DFT results

hydrogen-passivated silicon (001) surface with 2×1 periodicity, reaction Ge2H6(g) + H* → GeH3* + GeH4(g) (exchange with a surface group; the molecule's Ge atom gives one of its own H atoms to the leaving group, and takes the surface's) at a surface Ge atom next to Si, 2.36 nm² simulation cell | r²SCAN+rVV10 (remark: not checked against measurements) | forward reaction barrier from the adsorbed state: 1.61 eV | ΔETS with reactants at infinite separation as reference: 1.27 eV | backward barrier from the adsorbed products: 1.74 eV | overall reaction barrier, maximum energy rise from any state to a subsequent state, including product desorption: 1.61 eV
Ni_Nb in NbSi2(10-12) (Si-terminated, site depth 0.7 Å) | rev-vdW-DF2 (remark: this method missed its lab check on pure metals) | energy of substituting an atom from ferromagnetic solid nickel for niobium, with the removed atom going to solid niobium: 0.79 eV | segregation energy E_seg with respect to the same type of site at a depth of 4.1 Å (negative if this site is favoured): -1.57 eV
Σ5 (210)[001] symmetric tilt coincidence-site-lattice boundary in CsCl-type NiAl with S occupying the Al site, substitutional at an Al site 1.9 Å from the GB plane, one solute per 0.73 nm² | r2SCAN meta-GGA (remark: not checked against measurements) | segregation energy from substitutional solution in the NiAl bulk (negative when the solute is bound): -0.95 eV
aqueous [Ni(P2O7)(H2O)4]²⁻ ion, octahedral, triplet, ligand bound by 2 phosphoryl O; ligand, in any protonation state: pyrophosphate | ωB97M-V/SMD//B3LYP-D4 with no outer waters | Wiberg bond order from Ni to the ligand's phosphoryl O: 0.20 | lowest Ni–OH2 Wiberg bond index: 0.14 | largest Ni–water Wiberg bond order: 0.16
HfZrO4 (Pc), Co on Hf's site, net spin 4 μB at charge -1 and 3 μB at charge -2 | r2SCAN meta-GGA (remark: a real capture probably passes through an excited state; such barriers missed their lab check, and real ones can be far lower) | activation barrier for capture of an electron at charge -1, Marcus model: 0.99 eV
polar orthorhombic (Pca21) Hf0.5Zr0.5O2 with Al on 12.5% of the cation sites, Ce on 6.25% of the cation sites and compensating vacancies on 3.12% of the O sites, stress-free, one quasi-random Hf13Zr13Al4Ce2O62 cell | DFT-LDA | orientationally averaged static dielectric constant, clamped cell: 27.0 | static dielectric constant for E ∥ a (long axis), clamped cell: 21.7 | κ along b (static, fixed strain): 25.2 | static dielectric constant along the polar c axis at fixed strain: 34.1
amorphous oxide with a metal composition of In:Ga:Zn = 5:1:6, In atom (bonded to 6 O at 2.13 to 2.27 Å) (the higher in coupling of 2 such), quenched, defect-free, sample ID 1 | HSE06 on r²SCAN geometries (remark: such values missed their lab check, which had only other elements; a learned potential made the glass) | indium-115 quadrupolar coupling C_Q: 74 MHz
decomposition of adsorbed CHC to adsorbed CH and adsorbed atomic carbon on N/Ti-terminated TiN(100) | optB88-vdW//rev-vdW-DF2 (remark: the same calculation in rev-vdW-DF2 missed its lab check) | forward activation barrier from the adsorbed reactant: 2.11 eV
solid Ru(C5H5)(CO)2I, molecular crystal, space group P21/c, 4 formula units per primitive cell, an ordered model of a disordered crystal | rev-vdW-DF2 (remark: this method missed its lab check on differences between like compounds) | zero-point energy change on sublimation: -2.5 kJ/mol
a Si dangling bond (backed by three O) near the interface of SiO2 on Si0.75Ge0.25(001) strained to Si, 3.6 Å into the amorphous SiO2 from interface 2 | HISS (remark: one site in one model; shallow levels aren't counted) | energetically favoured charge state with EF at the top of the Si0.75Ge0.25 valence band: 1 e | thermodynamically stable charge state at EF = E_CBM in Si0.75Ge0.25: 0.00 e
clean Ru(0001) surface, reaction HfCp(NMe2)3 → Hf(C5H5)(NMe2)2* + NMe2* (HfCp(NMe2)3 = (cyclopentadienyl)tris(dimethylamido)hafnium) at a full inhibitor layer of trimethylamine (bound by NMe3 → C3H8N* + ½ H2; 3.2 per nm²), 1.57 nm² periodic slab model | rev-vdW-DF2//r²SCAN+rVV10 (remark: not checked against measurements; a product has no bond to the surface, and might desorb; other bonds change too; the inhibitors move aside, over an unknown barrier) | reaction energy from the separated reactants to the adsorbed products: 1.02 eV
fcc Rh(111) under a thin melt-quenched SiC layer, layer of 44 atoms per nm², mean of 2 samples, 100 Å² surface cell | LAK + Boltzmann transport (remark: the same calculation in r2SCAN missed its lab check; a learned potential made the layer) | fraction of drift momentum lost in surface scattering, 1 - p (0 if specular): 0.873 | resistivity size-effect coefficient per surface, Δρ × t, thick-film limit: 4.52 μΩ cm nm
NEt3 adsorbed on hydroxylated anatase TiO2(001), with 4.7 terminal OH per nm², intact molecule, surface coverage 0.78 nm^-2 | rev-vdW-DF2//r²SCAN+rVV10 (remark: not checked against measurements; the real surface's reconstruction is left out; at best metastable, as a reacted form is lower in r2SCAN+rVV10) | adsorption energy (negative if bound): -0.70 eV
AlHMe2 adsorbed on β-Si3N4(0001) with 6.0 NH2 and 6.0 NH per nm², intact molecule, surface coverage 0.67 nm^-2 | RPBE-D3//r²SCAN+rVV10 (remark: not checked against measurements; counts from the monomer, though the vapour can be largely dimers) | adsorption energy (negative if bound): -1.51 eV
Si–O bond scission in Si(OH)2F-OSiH3, a molecular model of SiO2, via acidic hydrolysis with H3O⁺ in water, plus 3 explicit H2O, etchant conc. 1 M, proceeding associatively | ωB97M-V/SMD//B3LYP-D4 (remark: this method missed its lab check; probably too high, as the hydronium must stay beside the bond) | ΔG‡ component at 25 °C from the electronic energy in vacuum: 98.7 kJ/mol | continuum solvation contribution to the Gibbs energy of activation at 25 °C: -87.1 kJ/mol | ZPE part of the Gibbs barrier (25 °C): 9.5 kJ/mol | thermal enthalpy term ΔH‡_therm of the Gibbs energy of activation at 25 °C: -9.4 kJ/mol | entropic contribution (−TΔS‡) to the Gibbs free energy of activation at 25 °C: 74.0 kJ/mol
clean Ru(0001) vs. amorphous HfO2 with 6.7 OH/nm², initial uptake of tetrakis(dimethylamido)hafnium after the inhibitor (dimethylamino)trimethylsilane (100 Pa; a full layer wherever it stays), 10 Pa precursor partial pressure | transition-state theory on rev-vdW-DF2//r²SCAN+rVV10 (no better than guessing on published processes) (remark: this method missed its lab check on sticking probabilities; first steps on ideal surfaces, not a film's selectivity; one patch of a glass that a learned potential made; the limits are for a further step that takes 1 s or no time; this approach missed its lab check on selectivity; uptake on HfO2 is rough; uptake on Ru(0001) may be too high) | minimum log10 ratio of the uptake rate on Ru(0001) to that on HfO2 at 150 °C: -8.5 | minimum log10 ratio of the uptake rate on Ru(0001) to that on HfO2 at 250 °C: -6.7 | upper limit of log10 of the uptake rate on Ru(0001) over that on HfO2 at 150 °C: 4.5 | upper limit of log10 of the uptake rate on Ru(0001) over that on HfO2 at 250 °C: 3.6